cubic uranium trialuminide (space group #221)
functional: revTPSS
spin moment of U: 2.08 μB

tetragonal triuranium silicide
functional: BEEF-vdW
spin moment of U: 0.00 μB